Q: What does r²SCAN on HSE06 geometries give for Co at the Hf position (Co_Hf) in ordered Hf0.5Zr0.5O2 (Pc, no. 7) (polar orthorhombic phase, Hf and Zr in alternate (001) planes, charge 0, spin 5/2, about C1 symmetry, nucleus: Co with 6 O at 1.96 to 2.09 Å, part of the defect and with the most spin) (remark: not checked against measurements; a lower, rearranged state exists)?
A: The quadrupole coupling eQVzz/h of ⁵⁹Co is 125 MHz.

Task: estimate the r²SCAN+rVV10 result for ZrO2 with the monoclinic P21/c structure and dual cation substitution by Sr (6.25%) and Nb (12.5%) (stress-free, one quasi-random Zr26Nb4Sr2O64 cell) (remark: not checked against measurements).
Answer: mean optical permittivity 5.01

Q: What does HSE06-D3//r²SCAN+rVV10 give for WF6 on amorphous Si3N4 (4.3 F and 4.3 NH per nm²) (coverage 0.86 per nm², reacted: split into WF5 (on N) and F (on Si), 1 W-F bond opened) (remark: not checked against measurements; one small patch, and a learned potential made the glass; the surface is metastable, as it has a lower form; other products may be lower)?
A: The reactive adsorption energy from the gas (negative if exothermic) is -1.06 eV.

Q: What does binary-encounter-Bethe (BEB) theory on G0W0 levels//ωB97X-D3(BJ) give for gaseous RuOF2 (name: difluorooxoruthenium) (remark: not checked against measurements)?
A: The total electron-impact ionization cross section at 100 eV is 8.74 Å², the total electron-impact ionization cross section at 200 eV is 7.81 Å², the total electron-impact ionization cross section at 500 eV is 5.07 Å² and the total electron-impact ionization cross section at 1000 eV is 3.20 Å².

Q: What does RPBE give for Co_5/RuAl(110) (clean surface) (lowest form found, unreacted with the surface) (remark: the same calculation in r2SCAN+rVV10 missed its lab check; a larger cell may hold a lower, longer shape)?
A: The energy to detach one atom as an isolated adatom is 0.45 eV.

Task: estimate the r2SCAN meta-GGA result for an In atom (bonded to 6 O; 2.61 Å from the defect) at interstitial H (charge -1; as a hydroxyl; nearest metals In at 2.6 Å, In at 2.6 Å, In at 2.9 Å, In at 3.2 Å and In at 3.5 Å) in amorphous In-Ga oxide (In:Ga = 3:1) (remark: not checked against measurements; a learned potential made the glass; metals trap two of the electrons, and in HSE06 such forms are almost never as stable as charge +1; without the cell's charged background, about 0.2 eV higher per unit of positive charge; with the core hole its sign may differ).
Answer: initial-state In 1s binding-energy shift (relative to its element's mean in the defect-free film) 0.30 eV and initial-state In 1s binding-energy shift (relative to the same atom without the defect) 0.13 eV

Task: estimate the PBE0-D3(BJ) on r²SCAN+rVV10 geometries result for the reaction Si-O + H2S → Si-SH + H-O of one molecule with one Si-O bond in borophosphosilicate glass with three B and two P to 14 Si (modelled as Si28B6P4O75) (at one 1.66 Å bond picked for a low transition state, with the attacked Si bonded to 4 O, and the leaving O to 1 P and 1 Si at an angle of 123° to the bond) (remark: not checked against measurements; the glass is a bond-switching model; other bonds change too; includes a lasting rearrangement of the glass).
Answer: energy of the molecule beside the bond before it reacts (relative to the free gas and the empty glass) -0.26 eV

Task: estimate the ωB97M-V/SMD//B3LYP-D4 result for the first transition state for hydrolysis of the Si-Ge bond of the SiGe cluster model SiH2(GeH3)-GeH3 in aqueous solution (6 further explicit waters, in pure water, associative path; at this point: Si-O forms and 2 H transfers).
Answer: Si-Ge Wiberg bond order (bond to the leaving group) 0.96, intrinsic atomic orbital charge on the central Si 0.58 e, intrinsic atomic orbital charge on the leaving Ge 0.17 e and Si-O Wiberg bond order (forming bond) 0.38

Task: estimate the r2SCAN meta-GGA result for Pt(311) (Fm-3m, no. 225) (15.4 Å slab, with a stepped cut in a cell of 2.79 × 9.24 Å, for the Pt atom 0.95 Å below the outermost atom) (remark: a lower, probably false magnetic state was set aside).
Answer: Bader charge -0.03 e and shortest Pt-Pt distance 2.686 Å

Q: What does rev-vdW-DF2 give for cyclo[CCH2CH2CHCHCHCH2CH]* + O* → cyclo[CCH2CH2CCHCH2CHCH]* + OH* on Ir(100) (remark: this method missed its lab check)?
A: The activation barrier from the separately adsorbed reactants is 0.78 eV.

Task: estimate the rev-vdW-DF2 result for W at the coincidence interface of Ir(111) with two sheets of graphene (one solute atom per 0.83 nm², matched at 13:16 surface cells, rotated by 13.9°, graphene strained by -0.5% and -0.5%) (remark: not checked against measurements; an idealized interface, with no sites tried inside the graphene).
Answer: segregation energy from a substitutional site in bulk Ir (negative if bound) (most stable site) -0.36 eV

Task: estimate the RPBE//r²SCAN+rVV10 result for the reaction H(g) → H(surface) on H/4H-SiC(11-20) at 11.2 H per nm², starting from the bare surface (1.07 nm² cell) (remark: r2SCAN+rVV10 missed its lab check on metals).
Answer: mean reaction energy (from zero up to this coverage) -3.39 eV

Q: What does r²SCAN+rVV10 give for a gain peak (mostly the scissor of CH2 bonded to C and Mo) in the infrared difference spectrum (after less before, reacting groups only, field normal to the surface, 20 cm-1 line width) of the step O-MoCl4* + AlEt3 → O-MoEtCl3* + AlEt2Cl (earlier: MoCl5 binds at O-H and loses Cl as HCl) on α-cristobalite SiO2(101) with 4.9 single silanols per nm² (1.6 nm² cell) (remark: not checked against measurements; the product may have lower forms)?
A: The infrared intensity gained (per cell, as that of one line of the same height) is 4.4 km/mol.

Q: What does HSE06 hybrid DFT give for a Se–Zn defect pair (Se_Si–Zn_Si) in diamond cubic Si (Fd-3m, no. 227) (net spin 1 μB at charge +1 and 0 μB at charge 0)?
A: The transition level above valence band (+1/0) is 0.03 eV and the transition level below conduction band (+1/0) is 1.11 eV.

Q: What does detailed balance with unit sticking on rev-vdW-DF2 give for AlH3(N(CH3)3) adsorbed on Al/Cu-terminated η2-CuAl(001) (axes b < c < a) (remark: this method missed its lab check on binding energies)?
A: The log10 of the desorption rate constant in s⁻¹ (200 °C) is -4.2, the log10 of the desorption rate constant in s⁻¹ (300 °C) is -0.3 and the log10 of the desorption rate constant in s⁻¹ (400 °C) is 2.4.

Q: What does PBEsol on r²SCAN+rVV10 geometries give for a shorted FeCAP made of (111)-oriented Pca21 ZrO2 and Ru(0001) electrodes (6 cation planes thick, hcp Ru strained to fit the film, abrupt single-domain model, polarization counted from cubic fluorite, with 1/2 O removed for each outermost cation at its top interface) (remark: not checked against measurements)?
A: The difference between the polarities in the two interfaces' mean electron barrier (polarized up minus down) is -0.12 eV and the energy difference between the polarities (polarized up minus down) is -0.11 J/m².

Task: estimate the result of a mean-field microkinetic model on r²SCAN+rVV10//rev-vdW-DF2 (worse than guessing on published processes) for thermal NiCp(NO)/H2O2 ALD of Ni on Ni(111) (doses: 10 Pa for 2 s then 100 Pa for 10 s, with 5 s purges) (remark: this model missed its lab check; the model has no sink for the precursor's carbon, so any that stays limits growth; self-limited growth, with solid NiO favoured).
Answer: net Ni growth per cycle (300 °C) 4.9 atoms/nm²

Q: What does r²SCAN+rVV10 give for adsorbed MoCl5 on a bare β-Ga2O3 (010) surface (coverage 0.73 per nm², reacted: split into MoCl3 (on O) and 2 × Cl (on Ga), 2 Mo-Cl bonds opened) (remark: not checked against measurements; the surface is metastable, as it has a lower form; other products may be lower)?
A: The reactive adsorption energy from the gas (negative if exothermic) is -5.27 eV.

Task: estimate the ωB97M-V/SMD//B3LYP-D4 result for the aqueous oxidation of the Si-Si bond of SiH2(NH2)-SiH3 (a cluster model of silicon-rich nitride) by H2O2 (3 further explicit waters, etchant at 1 mol/L, multistep oxidation) (remark: this method missed its lab check; the change with temperature is unreliable; probably overstates the barrier, as another protonated group would leave first; probably too high, as this functional overestimates saddles with a long O-O bond).
Answer: Gibbs energy barrier at 80 °C (largest rise from the reactants or any minimum reached first) 71.6 kJ/mol and log10 of the Eyring rate per bond in s⁻¹ (80 °C, 1 mol/L of etchant) 2.3

Q: What does PBEsol on HSE06 geometries give for a F–N defect pair (F_O–N_O) in rutile GeO2 (P4_2/mnm, no. 136) (charge +1, spin 1/2, about C2v symmetry, nucleus: Ge with 5 O at 1.86 to 1.88 Å and 1 N at 1.97 Å, 1.97 Å from the atom with the most spin)?
A: The quadrupole coupling eQVzz/h of ⁷³Ge is -12.3 MHz and the net spin on the atom (in its Voronoi cell) is -0.006 electrons.

Q: What does r2SCAN meta-GGA give for B at the Ga position (B_Ga) in ordered Ga0.25Al0.75P (P-43m, no. 215) (an ordered alloy)?
A: The Bader charge of the B atom (defect charge 0) is 0.56 e.

Q: What does rev-vdW-DF2 give for the reaction 5 Ti(CH3CH(CH3)O)4(g) + 12 SiHCl3(g) → Ti5Si3(s) + 9 SiCl4(g) + 20 CH3C(CH3)O(g) + 16 H2(g) (remark: this method missed its lab check, putting depositions too far uphill)?
A: The electronic reaction energy is 29.94 eV, the reaction free energy with each gas at 1 bar (200 °C) is 6.81 eV, the reaction free energy with each gas at 1 bar (300 °C) is 2.76 eV and the reaction free energy with each gas at 1 bar (400 °C) is -1.28 eV.

Task: estimate the result of a collision-limit estimate on ωB97M(2)//PBE0-D3(BJ) for the gas-phase reaction CaMe2 → CaMe + Me (remark: not checked against measurements).
Answer: log10 of an upper bound on the high-pressure rate constant in s⁻¹ (200 °C) -6.5, log10 of an upper bound on the high-pressure rate constant in s⁻¹ (300 °C) -2.6 and log10 of an upper bound on the high-pressure rate constant in s⁻¹ (400 °C) 0.2

Q: What does harmonic transition-state theory on RPBE//rev-vdW-DF2 give for the bond-breaking step MoO2Cl2* → MoOCl2* + O* on boron-precovered molybdenum (321), 16.2 B nm⁻² (1.11 nm² cell) (remark: it may split as it lands; the search may have missed a lower arrangement of the layer; may be too fast, as any rise to the separated fragments isn't counted)?
A: The log10 of the forward rate constant in s⁻¹ (200 °C) is -1.5, the log10 of the forward rate constant in s⁻¹ (300 °C) is 1.0 and the log10 of the forward rate constant in s⁻¹ (400 °C) is 2.8.

Task: estimate the rev-vdW-DF2 result for atomic B on the Mo/Si-terminated tetragonal MoSi2(110) surface (1.9 B atoms/nm², most stable site).
Answer: largest displacement of a host atom 0.23 Å and strain energy of the host lattice 0.46 eV

Q: What does r²SCAN+rVV10 on rescaled r²SCAN geometries give for interstitial N in V2AlC (P63/mmc) (under 1 bar of N2, if no compound forms) (remark: not checked against measurements; beyond the dilute limit, so only a formal value)?
A: The log10 of the solubility in N atoms per host atom (100 °C) is 7.0, the log10 of the solubility in N atoms per host atom (400 °C) is 1.5 and the log10 of the solubility in N atoms per host atom (800 °C) is -0.9.

Task: estimate the LAK on r²SCAN geometries result for an O atom (bonded to 4 Zn; 3.76 Å from the defect) at interstitial H (charge -1; as a hydroxyl; nearest metals Zn at 2.2 Å, Zn at 2.2 Å, Zn at 2.6 Å, In at 2.7 Å and In at 2.9 Å) in amorphous ternary oxide containing indium and zinc in a mole ratio of 1 to 2 (remark: such values missed their lab check; a learned potential made the glass; it may ionize in a larger cell; metals trap two of the electrons, and in HSE06 such forms are almost never as stable as charge +1).
Answer: quadrupole coupling C_Q of ¹⁷O 0.97 MHz

Task: estimate the r2SCAN meta-GGA result for a Zn atom (bonded to 5 O; 3.32 Å from the defect) at an O vacancy holding two H (charge 0; as two H on metals; the missing O was bonded to 1 In, 2 Ga and 1 Zn; nearest metals Ga at 2.0 Å, Ga at 2.2 Å, In at 2.3 Å, Zn at 2.8 Å and Ga at 3.4 Å) in a-In–Ga–Zn–O with cation ratio In:Ga:Zn = 2:3:1 (remark: not checked against measurements; a learned potential made the glass; with the core hole its sign may differ).
Answer: initial-state Zn 1s binding-energy shift (relative to its element's mean in the defect-free film) -0.43 eV and initial-state Zn 1s binding-energy shift (relative to the same atom without the defect) 0.10 eV

Q: What does HSE06 hybrid DFT give for a Sc–H defect pair (Sc_Al–H_i) in wurtzite AlN (P6_3mc, no. 186) (in its lowest form at each charge) (remark: not checked against measurements)?
A: The relaxation volume (charge +1, Fermi level at the valence band top) is 8.8 Å³, the relaxation volume (charge +1, Fermi level at the conduction band bottom) is 15.8 Å³, the slope of the formation energy with tensile biaxial strain in the (001) plane (charge +1, Fermi level at the valence band top) is -108 meV/%, the slope of the formation energy with tensile strain under uniaxial stress along [100] (charge +1, Fermi level at the valence band top, minimum over orientations) is -47 meV/% and the slope of the formation energy with tensile strain under uniaxial stress along [100] (charge +1, Fermi level at the valence band top, maximum over orientations) is -34 meV/%.

Task: estimate the transition-state theory on RPBE//r²SCAN+rVV10 result for the reaction F* + H* → HF(g) (recombinative desorption) at neighbouring atoms of two dimers in one row (Ge-F and Ge-H) on otherwise clean Ge(001)-2×1 (2.56 nm² cell) (remark: r2SCAN+rVV10 missed its lab check on barriers).
Answer: log10 of the rate constant of crossing the barrier in s⁻¹ (300 °C) 0.6, log10 of the rate constant of crossing the barrier in s⁻¹ (400 °C) 2.5 and log10 of the rate constant of crossing the barrier in s⁻¹ (500 °C) 3.8

Q: What does ωB97X-D3(BJ) give for the activated complex in the gas-phase protolytic reaction between MoCl3I2 and HI that yields MoCl2I3 and HCl (doublet path)?
A: The Mo-Cl distance (breaking bond) is 2.50 Å, the Mo-Cl Mayer bond order (breaking bond) is 0.71, the H-I distance (breaking bond) is 1.78 Å, the H-I Mayer bond order (breaking bond) is 0.61, the Mo-I distance (forming bond) is 2.91 Å and the Mo-I Mayer bond order (forming bond) is 0.62.

Task: estimate the PBE0-D3(BJ)/SMD//B3LYP-D4 result for F⁻-induced Si–C bond scission in Si(OH)3–CH3 (low-k SiCOH cluster model) in aqueous solution (2 further explicit waters, etchant at 1 mol/L, associative path) (remark: this method missed its lab check).
Answer: Gibbs energy barrier at 25 °C (largest rise from the reactants or any minimum reached first) 145.9 kJ/mol and log10 of the Eyring rate per bond in s⁻¹ (25 °C, 1 mol/L of etchant) -12.8